First-principles data

(100)-oriented zinc blende BiIn surface; r²SCAN+rVV10; surface formation energy: 0.49 J m-2